DFT results

According to RPBE + transition-state theory with a kT/h prefactor, a •N≡Ga3 center near the SiO2 interface with polar GaN surfaces (1.0 Å into the GaN from interface 2, the N face, (000-1), of GaN against SiO2, total charge 0, reaction: N• + H2 → N-H + H) (remark: one path at one site in one model; the products have a lower arrangement; not checked against measurements) has a base-10 logarithm of the reverse rate constant (s⁻¹) including zero-point energy at 125 °C of 4.3 and a base-10 logarithm of the reverse rate constant (s⁻¹) including zero-point energy at 400 °C of 8.0.
According to r²SCAN on PBEsol geometries, random vacancies on the Ta sublattice of Ta2N (ditantalum nitride) [P-3m1] (6.1 per 100 lattice sites, or 9% of the Ta sites) has an estimated relative weight of Ta states in the Fermi-level PDOS of 93 % and an estimated relative weight of N states in the Fermi-level PDOS of 7 %.
According to transition-state theory on ωB97M-V//r²SCAN+rVV10, the reaction Ru(tmm)(CO)3 → Ru(tmm)(CO)2* + CO (Ru(tmm)(CO)3 = tricarbonyl(trimethylenemethane)ruthenium) at a full inhibitor layer of ethanol (bound by EtOH + OH* → C2H5O* + H2O; 4.7 per nm²) on a-Ta2O5 with an OH site density of 4.7 sites/nm² (1.27 nm² cell, gas at 10 Pa) (remark: not checked against measurements; a surface atom is drawn up, over an unknown barrier; from a constrained structure, not a true saddle; one patch of a glass that a learned potential made; the slab has a lower form; with estimated vibrations) has a common logarithm of the forward reaction rate coefficient (per second, from the adsorbed state) at 250 °C of -22.9.
According to PBEsol on rescaled r²SCAN geometries, (111) cleavage through a layer of substitutional Mn on Cu sites in Cu (copper) [Fm-3m] (4.52 Mn per nm² or 1 per 4 primitive cells of the plane, neutral cell, cut between atomic planes 2.06 Å apart) (remark: the same calculation in r2SCAN missed its lab check) has a segregation energy per Mn atom from the bulk to the relaxed fracture surface (negative for an embrittler) of -0.02 eV and a relative change in relaxed cleavage energy compared with the pristine crystal of -0.5 %.
According to r²SCAN+rVV10//rev-vdW-DF2, HCO* ⟶ CH* + O* at the Si-terminated (011) facet of IrSi (lattice constants b < a < c) (remark: not checked against measurements) has a surface reaction energy ΔE, each adsorbate in its own cell of 1.06 eV.
According to HSE06//r²SCAN+rVV10, the removal of one surface atom as SiCl4(g) on (2×1) Si(100) with H on every dimer atom, one each, after 5.1 nm⁻² of the H is displaced by Cl (1.18 nm² cell) (remark: not checked against measurements; an upper bound) has a ΔE_rem (minimum over sites found, any ligands supplied by the surface) of 5.53 eV.
At the ωB97X-D3(BJ) level, an intermediate in the gas-phase formation of CoH(SiHCl2)(CO)3 from Co(CO)3 and SiH2Cl2 via oxidative addition (doublet, with both the old and the new bonds, off the path) shows a ΔS with respect to the free reactants at 298 K and 1 bar of -163.5 J/(mol K), a q_Hirshfeld (first reactant fragment) of 0.12 e and a net spin population on the first reactant fragment of 1.00.
According to PBEsol, wurtzite Al0.83Sc0.17N with charge-compensating vacancies on 4.17% of cation sites and 4.17% of N sites (stress-free, one quasi-random Al38Sc8N46 cell) (remark: the same calculation in r2SCAN+rVV10 missed its lab check) has a thickness-extensional coupling factor squared, k_t² of 18.7 %.
At the rev-vdW-DF2//PBE0-D3(BJ) level, the gas-phase reaction CH3N(CH3)CH2CHNCH3 → CH3N(CH3)CH2CHN + CH3 (remark: not checked against measurements) shows a molar enthalpy of reaction at 298 K of 302.0 kJ/mol.
According to r²SCAN+rVV10, the etch step (*O)2SiF2 + HF(g) → (*O)SiF3 + *OH (HF breaking the Si-O back bond; once the site has reacted with 1 HF) on α-cristobalite SiO2(101) surface with a coverage of 4.9 F/nm² (1.63 nm² cell) (remark: this method missed its lab check on barriers) has an Ea (from the adsorbed state) of 1.07 eV, a transition-state energy relative to the separated reactants of 0.80 eV, a reverse activation energy of 1.08 eV and an effective activation energy Ea,eff (greatest rise from any state to any later state) of 1.07 eV.
According to PBEsol ΔSCF on r²SCAN+rVV10 geometries, a C atom (in C6H16NSi; bonded to 3 H and C; one of 4 alike) of reacted SiH3(NiPr2) (split into C6H16NSi (on O) and H (on Mo)) on Mo(110)-(2×1)-O (θ = 1/2, 3-fold hollow sites) (coverage 0.89 per nm²) (remark: not checked against measurements; other products may be lower; the hole is probably overscreened in this small cell) has a vacuum-referenced C 1s binding-energy shift (work function of the adsorbate-free surface added) vs. gas-phase SiH3(NiPr2) (C bonded to 3 H and C) of 0.07 eV.
According to LAK with a full core hole on r²SCAN geometries, an O atom (neighbours Ga at 1.88 Å (which has 4 O), Zn at 1.90 Å (4 O), Zn at 1.95 Å (4 O), Zn at 2.10 Å (4 O)) in amorphous In-Ga-Zn oxide (In:Ga:Zn = 3:1:2) (defect-free, quenched sample 4, 1 eV broadening, energy scale calibrated to ZnO's measured peak) (remark: not checked against measurements; a learned potential made the glass) has an O K-edge absorption cross section at the 1st of 2 peaks of 1.25 Mb and a σ_peak (O K-edge, 2nd of 2 peaks) of 0.36 Mb.
According to ωB97X-D3(BJ), the gas-phase reaction SiCl(CH3)3 + Si(NH2)(OSiH3)3 → Si(CH3)3(NH2) + SiCl(OSiH3)3 (second reactant: a molecular model of an amino group on oxide; surface modeled: silicon oxynitride) has a ΔSr(T = 298 K, P = 1 bar) of 18.7 J/(mol K) and a ΔZPE_rxn of -1.7 kJ/mol.
According to PBEsol, perovskite CaZrO3 ((111) film at +2% biaxial strain, space group P21/c, pseudocubic axes a ≤ b ≤ c, single domain at 0 K and fixed strain) (remark: not checked against measurements) has an average total (electronic + ionic) dielectric constant of 47.7, an out-of-plane ε(0) of 47.4, a static κ along the a axis of 33.6, a static permittivity εb of 33.6 and a static εr along c of 75.9.
According to a mean-field microkinetic model on rev-vdW-DF2 (worse than guessing on published processes), thermal ALD of Al3Ti on Al-terminated Al3Ti(110) from TiCpCl3, then Al(CH3)3 (doses: 10 Pa for 2 s then 100 Pa for 10 s, with 5 s purges) (remark: this model missed its lab check; the model has no sink for the precursor's carbon, so any that stays limits growth; saturation is unsure, as dense layers rebuild the surface; no growth of Al3Ti, with solid C favoured; that may be false, as this functional puts deposition too far uphill; not yet steady) has a net growth per cycle (GPC) of Al at 300 °C of 0.0087 atoms/nm² and a net growth per cycle (GPC) of Ti at 300 °C of 0.00 atoms/nm².
At the r²SCAN+rVV10 level, Ruddlesden-Popper Sr4Ti3O10 with 2 La for Sr and 2 Al for Ti in 2 formula units (lowest arrangement found, stress-free, space group C2, the ideal Ruddlesden-Popper cell's axes a ≤ b) (remark: not checked against measurements) shows a unit-cell edge length a of 3.849 Å, a unit-cell edge length b of 3.849 Å, a lattice parameter c of 27.947 Å, a V/Z of 207.04 Å³ and an avg. ∠M–X–M (X = anion linking MX₆ octahedra) of 175.4 degrees.